First-principles data

hybrid DFT (HSE06) run on N on O's site in amorphous In-Ga-Zn oxide (In:Ga:Zn = 4:2:3), at an O site originally bonded to Zn at 1.94 Å, In at 2.12 Å, In at 2.24 Å, In at 2.28 Å, Fermi level at the conduction band minimum, against ½N2 and ½O2 (remark: a learned potential made the glass; not checked against measurements, and a related check on crystals missed; one site in one model) finished: charged-state formation energy (q = +1) = 5.45 eV, charged-state formation energy (q = -1) = 3.85 eV
HSE06 (partly with r²SCAN force constants) + T-matrix and Boltzmann transport run on c-boron nitride, magnesium at an interstitial site (Mg_i), charge +2, no free-carrier scattering, 1e20 defects/cm³ (remark: the same calculation in r2SCAN missed its lab check on dopants that give free carriers; the defect's scattering is probably a little low; from a small supercell, whose images affect the defect strongly) finished: kL (T = 200 K) = 608 W/m-K, kL (T = 400 K) = 263 W/m-K, kL (T = 600 K) = 220 W/m-K
ωB97M-V without VV10//ωB97X-D3(BJ) run on gaseous Ta(OEt)4, name: tetraethoxotantalum finished: electric dipole moment = 1.79 D
r²SCAN+rVV10 run on GeS2 in non-crystalline form, one He atom, at one cell's bottleneck, centred 2.71 Å from the nearest atom of the undisturbed glass, closest contact He to S 2.75 Å (remark: a learned potential made the glass) finished: site-to-site jump distance across the barrier = 3.5 angstrom, maximum net host-atom displacement Δr_max for the jump = 0.2 angstrom, barrier height of that single hop above the higher of its two minima, at coarser numerical settings = 0.06 eV, Em of that single hop from its lower-energy site (coarser settings) = 0.07 eV
r²SCAN+rVV10 run on amorphous TiO2 with 4.1 OH/nm², reaction O-H* + Ru(EtCp)2 → O-Ru(EtCp)* + EtCpH (Ru(EtCp)2 = bis(ethylcyclopentadienyl)ruthenium) at a full inhibitor layer of pyridine (bound by pyridine + H* → C5H6N*; 1.4 per nm²), 1.46 nm² cell (remark: one patch of a glass that a learned potential made; the reference layer relaxed to a lower form) finished: reacting H···C separation at the transition state = 1.36 angstrom, reacting Ru···O separation at the transition state = 2.09 angstrom, reacting O···H separation at the transition state = 1.26 angstrom, shortest of the 5 reacting Ru–C distances at the transition state = 2.16 angstrom, longest of 5 reacting Ru–C distances in the TS geometry = 3.08 angstrom
r²SCAN-D4//ωB97X-D3(BJ) run on exchange reaction Ta(CH3)3Cl2(g) + Al(CH3)3(g) → Ta(CH3)4Cl(g) + Al(CH3)2Cl(g) (remark: not checked against measurements) finished: enthalpy change from reactants to products at 298 K = 26.1 kJ mol⁻¹
PBEsol (partly with r²SCAN force constants) + T-matrix and Boltzmann transport run on ZnInGaO4 (R3m), Fe on In's site, ordered model, neutral, 5 unpaired electrons, 1e20 defects/cm³ (remark: the same calculation in r2SCAN missed its lab check; leaves out scattering by the defect's spin or reorientation; the real, disordered material conducts heat much less well) finished: average rate of phonon scattering by defects at 0.5 THz = 0.0089 ns⁻¹, average rate of phonon scattering by defects at 1 THz = 0.14 ns⁻¹, average rate of phonon scattering by defects at 1.5 THz = 0.68 ns⁻¹, average rate of phonon scattering by defects at 2 THz = 1.7 ns⁻¹, average rate of phonon scattering by defects at 3 THz = 18 ns⁻¹, average rate of phonon scattering by defects at 4 THz = 16 ns⁻¹
hybrid DFT (HSE06) run on monoclinic hafnium oxide, tungsten–vacancy defect pair (W_Hf–V_Hf), in its lowest form at each charge (remark: the supercell may bias an open shell's anisotropy; it may have changed its form; not checked against measurements) finished: ε(-2/-3) − E_VBM at -2% biaxial (001) strain = 4.117 eV
harmonic transition-state theory on RPBE//rev-vdW-DF2 run on reaction cyclo[CH2CH2CH2CH2CH]* → cyclo[CH2CH2CH2CHCH]* + H* on Ni/Si-terminated NiSi(010) (axes b < a < c) finished: log10 kf(200 °C) in s⁻¹ = 2.5, log10 kf(300 °C) in s⁻¹ = 4.3, log10 kf(400 °C) in s⁻¹ = 5.6, log10(k_rev/s⁻¹) at 300 °C, per site at unit coverages = 1.9
r²SCAN+rVV10 run on amorphous SiO2 with 4.1 OH/nm², reaction O-H* + Ru(PhEt)(Et-chd) → O-Ru(PhEt)(Et-chd·H)* (Ru(PhEt)(Et-chd) = (1-ethyl-1,4-cyclohexadiene)(ethylbenzene)ruthenium) at a full inhibitor layer of bis(dimethylamino)dimethylsilane (bound by SiMe2(NMe2)2 + H* → SiC4H12N* + C2H7N; 2.1 per nm²), less one molecule per cell,, 1.45 nm² cell (remark: a spectator ligand has slipped on or left its metal; one patch of a glass that a learned potential made; the reference layer relaxed to a lower form; the slab has a lower form) finished: reacting H···C separation at the transition state = 1.41 angstrom, reacting Ru···O separation at the transition state = 2.35 angstrom, reacting O···H separation at the transition state = 1.33 angstrom, reacting Ru···C separation at the transition state = 2.17 angstrom
ωB97M-V//ωB97X-D3(BJ) run on the gas-phase ion-pair formation e⁻ + GaH2Ph → GaHPh⁺ + H⁻ + e⁻ (remark: not checked against measurements) finished: thermodynamic threshold (T = 0 K) = 8.94 eV
r²SCAN-D4//ωB97X-D3(BJ) run on gas-phase dissociative electron attachment e⁻ + AsCl2(SMe) → AsCl(SMe) + Cl⁻ (remark: not checked against measurements) finished: thermodynamic threshold (T = 0 K) = -0.39 eV